## triclinic SiO2 in P1, #1, neutral vacant oxygen site (site 2 of 8), 24-site supercell, μ_O at the O-rich limit
SevenNet-l3i5 (machine-learned potential) results
formation energy: 5.70 eV